Calculated properties

At the r2SCAN level, a Sc_{Hf} center in monoclinic HfO2 (P21/c, monoclinic) (global-minimum configuration found for each charge state) (remark: not checked against measurements) shows a trace of the relaxation volume tensor for q = -1, E_F at the VBM of 1.2 Å3, a relaxation volume of the defect with charge -1, electron chemical potential at the CBM of 0.3 Å3, a dΔE_f/dε for (001) in-plane biaxial strain (positive in tension), q = -1, ε_F = 0 at the VBM of -32 meV/% and a dE^f/dε under [100] uniaxial tension, charge state -1, E_F = E_V of -44 meV/%.